With optB88-vdW//r²SCAN+rVV10, we obtain for the reaction Si-H* + hexyne → Si-(hexyne·H)* (hexyne = 3-hexyne) on Si(100)-(2×1), with one H on each dimer atom (1.18 nm² cell) (remark: r2SCAN+rVV10 missed its lab check on barriers; a higher saddle may lie on the way; an unconfirmed saddle) an activation barrier from the adsorbed state of 1.22 eV and a transition-state energy relative to the separated reactants of 0.71 eV.